SiO₂ on (001) silicon (model 3), Si atom (bonded to 3 Si at 2.35 to 2.42 Å; 2.0 Å from the defect's centre; 3.9 Å into the Si from the interface) at a Si vacancy (charge 0; 4.8 Å into the Si from the interface) in a stack by PBEsol ΔSCF on HSE06 geometries (remark: atoms' shifts narrowly missed their lab check; one small model of the interface; the frozen core made Si's shifts 12% too large in test molecules) -> core-level Si 2p binding-energy shift (relative to the mean line inside the Si without the defect) 0.21 eV, initial-state part of the Si 2p shift (relative to the mean line inside the Si without the defect) 0.44 eV, final-state (screening) part of the Si 2p shift (relative to the mean line inside the Si without the defect) -0.23 eV